DFT results

Within r²SCAN+U, VRb2O3 (Cmcm) is found to have a density of 4.39 g/cm3 and a decomposition energy ΔEd (compound minus competing phases) of 20 meV atom⁻¹.
hexagonal Ge2Sb2Te5 was studied in r²SCAN+rVV10, from the Fermi surface, where its average plasma frequency equals 0.67 eV.